Calculated properties

Within r2SCAN on HSE06 geometries, a vacancy of Si in β-Si3N4 [P63/m] (charge 0, spin 1, about Cs symmetry, nucleus: N with 3 Si at 1.73 to 1.74 Å, 2.73 Å from the atom with the most spin, mean of 2 alike) is found to have an e²Qq/h (¹⁴N) of -1.94 MHz and a spin density integrated over the atom's Voronoi cell of 0.046 electrons.
Within r2SCAN on HSE06 geometries, a substitutional boron impurity at the gallium site adjacent to a gallium vacancy defect in GaN (charge -1, spin 1, about C1 symmetry, nucleus: N with 3 Ga at 1.92 to 1.93 Å, 3.63 Å from the atom with the most spin) is found to have an e²Qq/h (¹⁴N) of 3.48 MHz and a spin density integrated over the atom's Voronoi cell of 0.772 electrons.
The nitrogen self-interstitial in AlN (charge -2, spin 1/2, about Cs symmetry, nucleus: N with 3 Al at 1.77 to 1.92 Å, part of the defect, 2.08 Å from the atom with the most spin) was studied in r2SCAN on HSE06 geometries (remark: this charge is never the stable one), where its e²Qq/h (¹⁴N) equals 3.66 MHz and its spin density integrated over the atom's Voronoi cell equals 0.383 electrons.